Simulation summary

According to r2SCAN, AlGaLi2Te4 (I-4) (remark: doubtful: it includes the strain energy of another functional's geometry) has a LiGaTe2–LiAlTe2 mixing energy (I-42d endmembers as reference) of 0.666 meV per atom.